First-principles data

At the HISS level, the neutral V_C defect (site 2 of 2) in Hf8C3N3S2 (P-3m1) (simulation box of 48 atoms) shows a DOS within ~0.4 eV of E_F of 0.221 states/eV per atom.

At the HSE06 level, the BiCaS2Br (010) surface (C2/m) (film 4.0 angstroms in thickness) shows an ionization energy of 6.8 eV.

According to HISS+SOC, the lithium cadmium borate (001) surface (P-1) (film 5.5 angstroms in thickness) has an EA of 2.2 eV.

At the PET-OMat-S (machine-learned potential) level, the Li_K defect in AcKCl4 (P4/mmm) (1 out of 4) shows a substitution energy E_sub of 0.9 eV.